r2SCAN on HSE06 geometries run on beta-Ga2O3 (space group #12), N-Ge pair (NO–GeGa), charge +1, spin 1/2, on the Ga site with 4 O at a mean 1.84 Å and the O site with 3 Ga at a mean 1.87 Å, about C1 symmetry, nucleus: Ga with 4 O at 1.82 to 1.87 Å, 3.39 Å from the atom with the most spin (remark: the isotropic part lacks core polarization; in a test radical the isotropic part was over 25% off the all-electron value) finished: Fermi contact term for ⁶⁹Ga = -10.0 MHz, ⁶⁹Ga anisotropic hyperfine parameter b (A∥ = a + 2b) = 0.45 MHz
RPBE//r2SCAN+rVV10 run on (110) surface of MgF2, reaction Mg* + F* + Hdmae(g) → Mg(dmae)* + HF(g) (dmae = 2-dimethylaminoethoxide) at a top Mg atom (originally bonded to 5 F), 1.58 nm² cell (remark: not checked against measurements) finished: ligand uptake energy (negative = exothermic) = 0.54 eV
transition-state theory on r2SCAN+rVV10 with rev-vdW-DF2's prefactor run on isolated Bi adatom on the bare RuAl(110) surface (remark: this method missed its lab check on barriers; the program warned about an electronic state; the slab's magnetism may be an artefact) finished: per-path rate constant for hopping in the lowest-barrier direction at 25 °C = 360 s⁻¹, per-path rate constant for hopping in the lowest-barrier direction at 100 °C = 31000 s⁻¹, per-path rate constant for hopping in the lowest-barrier direction at 250 °C = 4.9e+06 s⁻¹, per-path rate constant for hopping in the lowest-barrier direction at 400 °C = 8.2e+07 s⁻¹
DD-PBE0 on HSE06 geometries run on zinc-blende GaP, Si-O pair (SiGa–OP), charge +1, spin 1/2, about Cs symmetry, nucleus: P with 4 Ga at 2.33 to 2.37 Å, 2.33 Å from the atom with the most spin, mean of 2 alike (remark: this charge is never the stable one; the isotropic part lacks core polarization) finished: ³¹P isotropic hyperfine interaction a_iso = 43.2 MHz, anisotropic part of the ³¹P hyperfine tensor, (A∥ − a_iso)/2 = 10.6 MHz
RPBE//rev-vdW-DF2 run on reaction Pt(acac)2(g) + Si2H6(g) → Pt(s) + 2 SiH3OC(CH3)(CHC(CH3)(O))(g), acac: acetylacetonate (remark: this method missed its lab check, putting depositions too far uphill) finished: ΔEel for the reaction = -1.47 eV, thermodynamic driving force as ΔG of reaction at 200 °C, each gas at 1 bar = -1.53 eV, thermodynamic driving force as ΔG of reaction at 300 °C, each gas at 1 bar = -1.55 eV, thermodynamic driving force as ΔG of reaction at 400 °C, each gas at 1 bar = -1.57 eV
r2SCAN run on a-SiO2 between two Mo(110) contacts (1.8 extra O/nm²), added B atom (bonded to 2 O at 1.39 to 1.40 Å and 3 Mo at 2.27 to 2.67 Å; 1.7 Å into the amorphous SiO2 from the electrode's outer plane) at interstitial B (1.7 Å into the amorphous SiO2 from the electrode's outer plane) in a stack (remark: one small model of the interface; the stack has a lower, rebuilt form; includes a wider rearrangement of the stack) finished: topological (Bader) charge of B in the ground state = 1.21 e, increase in electron population on the core-hole atom from states within about 1 eV of the Fermi energy = 0.25
ωB97M-V/C-PCM//B3LYP-D4 with no outer waters and a literature proton hydration energy run on dissociation equilibrium [Cd(C2H8N2)(H2O)4]²⁺ ⇄ H⁺ + [Cd(C2H8N2)(OH)(H2O)2]⁺ + H2O in aqueous medium, ligand, in any protonation state: ethylenediamine (remark: the same calculation in ωB97M-V/SMD missed its lab check) finished: pKa (25 °C) = 9.4
PBE0-D3(BJ) on r2SCAN+rVV10 geometries run on hydrogenated amorphous silicon, with 10% H (modelled as H12Si108), reaction Si-H + NH3 → Si-NH2 + H2 of one molecule with one Si-H bond, at one 1.5 Å bond picked for a low transition state, with the attacked Si bonded to H at 1.50, Si at 2.32, Si at 2.36 and Si at 2.37 Å, and the leaving H to 1 Si (remark: not checked against measurements; a learned potential made the glass; some cells of the glass have a lower form) finished: energy of the unreacted molecule adjacent to the bond vs. the isolated molecule and guest-free glass = -0.18 eV
HSE06 run on InGaZnO4 (space group #10), N at an interstitial site (N_i), Ga and Zn ordered in rows, charge 0, spin 1/2, about Cs symmetry, nucleus: O with 1 Zn at 1.99 Å and 3 In at 2.13 to 2.18 Å, 3.84 Å from the atom with the most spin, mean of 2 alike finished: p-orbital spin population in the atom's PAW sphere = 0.006 electrons
PBEsol run on HfO2 (polar orthorhombic, No. 29) doped with Ca and Mo on 3.12% and 3.12% of the cation sites respectively, stress-free, one quasi-random Hf30CaMoO64 cell, uniform polarization reversal with the polar and spacer layers swapping roles (remark: not checked against measurements; another path to the same state is lower) finished: transition-state energy for polarization switching, relative to the initial polar state = 73.0 meV per formula unit
r2SCAN+rVV10 run on Si(001)-(2×1):H at −3.0% in-plane strain, neutral Al atom on Si's site, 2.22 nm² cell finished: change in the cell's outward dipole (with Al in the top atomic layer, from the slab with Al in the ninth atomic layer) = -0.18 e Å, change in the cell's outward dipole (with Al in the second atomic layer, from the slab with Al in the ninth atomic layer) = -0.05 e Å, change in the cell's outward dipole (with Al in the third atomic layer (between the dimer rows), from the slab with Al in the ninth atomic layer) = -0.14 e Å, change in the cell's outward dipole (with Al in the third atomic layer (under a dimer row), from the slab with Al in the ninth atomic layer) = -0.22 e Å, change in the cell's outward dipole (with Al in the fourth atomic layer (between the dimer rows), from the slab with Al in the ninth atomic layer) = -0.02 e Å, change in the cell's outward dipole (with Al in the fourth atomic layer (under a dimer row), from the slab with Al in the ninth atomic layer) = -0.10 e Å
transition-state theory on RPBE with r2SCAN+rVV10's prefactor run on isolated Ni adatom at the B-type step (triangular microfacet) on Au(111) (remark: the same calculation in r2SCAN+rVV10 missed its lab check on barriers; the adatom is metastable, as it's lower once it enters or rearranges the surface; only a scale, as the barrier is under 3 kT) finished: per-path rate constant for adatom hopping on the terrace at 250 °C = 1.2e+11 s⁻¹, per-path rate constant for adatom hopping on the terrace at 400 °C = 2.1e+11 s⁻¹